Calculated properties

compound, space group, case, functional, result, observed
LaLuGeI2, -, sheet, PET-OMAD-S+D3(BJ) (machine-learned potential), formation enthalpy -1.23 eV per atom, -
rocksalt PbSe, Fm3̄m, -, PBE, crystal density 7.906 g/cm³; average nearest-neighbor distance 3.109 Å; lattice parameter a 6.218 Å; average bond length from Se to its 6 closest atoms 3.109 Å, "density 8.1 g/cm³ (clausthalite, cubic, single crystal), a = 6.15 Å (300 K)"